First-principles data

| formula | symmetry | method | result |
|---|---|---|---|
| K4Pb9 | P2_1/m, monoclinic | DFT (r2SCAN) | average QTAIM atomic volume of K 26.3 Å^3; average QTAIM atomic volume of Pb 45.3 Å^3 |
| GaInN2Ti4 | P-6m2, hexagonal | DFT (r2SCAN) | average QTAIM atomic volume of Ti 10.1 Å^3; average QTAIM atomic volume of In 24.1 Å^3; average QTAIM atomic volume of Ga 21.2 Å^3; average QTAIM atomic volume of N 11.6 Å^3 |
| AgEuS3Sc | C2/m, monoclinic | DFT (r2SCAN) | average QTAIM atomic volume of Ag 19.1 Å^3; average QTAIM atomic volume of Eu 19.5 Å^3; average QTAIM atomic volume of Sc 10.5 Å^3; average QTAIM atomic volume of S 25.9 Å^3 |
| GaSe2Ta | P-6m2, hexagonal | DFT (r2SCAN) | average QTAIM atomic volume of Ga 26.9 Å^3; average QTAIM atomic volume of Ta 14.0 Å^3; average QTAIM atomic volume of Se 25.1 Å^3 |
| LuPb2 | I4/mmm, tetragonal | DFT (r2SCAN) | average QTAIM atomic volume of Lu 18.7 Å^3; average QTAIM atomic volume of Pb 32.6 Å^3 |
| FeNb3Ta2 | Cmmm, orthorhombic | DFT (r2SCAN) | average QTAIM atomic volume of Ta 17.8 Å^3; average QTAIM atomic volume of Nb 16.6 Å^3; average QTAIM atomic volume of Fe 15.7 Å^3 |
| Ni2TiO4 (nickel orthotitanate) | Fd-3m, cubic | r2SCAN+U | average QTAIM atomic volume of Ni 8.4 Å^3; average QTAIM atomic volume of Ti 8.2 Å^3; average QTAIM atomic volume of O 11.9 Å^3 |
| Ru3Sc2Zr | P-3m1, trigonal | DFT (r2SCAN) | average QTAIM atomic volume of Sc 10.0 Å^3; average QTAIM atomic volume of Zr 13.1 Å^3; average QTAIM atomic volume of Ru 22.1 Å^3 |
| NbW3 | Fm-3m, cubic | DFT (r2SCAN) | average QTAIM atomic volume of Nb 13.5 Å^3; average QTAIM atomic volume of W 17.3 Å^3 |
| NaCo(SO4)F·2H2O | P2_1/m, monoclinic | r2SCAN+U | average QTAIM atomic volume of Na 8.7 Å^3; average QTAIM atomic volume of Co 9.2 Å^3; average QTAIM atomic volume of H 1.8 Å^3; average QTAIM atomic volume of S 3.5 Å^3; average QTAIM atomic volume of O 15.6 Å^3; average QTAIM atomic volume of F 14.2 Å^3 |
| Nb3Si3V2 | P6_3/mcm, hexagonal | DFT (r2SCAN) | average QTAIM atomic volume of Nb 15.3 Å^3; average QTAIM atomic volume of V 10.3 Å^3; average QTAIM atomic volume of Si 17.0 Å^3 |
| Ga4Mg2Sr | Immm, orthorhombic | DFT (r2SCAN) | average QTAIM atomic volume of Sr 19.1 Å^3; average QTAIM atomic volume of Mg 8.5 Å^3; average QTAIM atomic volume of Ga 30.1 Å^3 |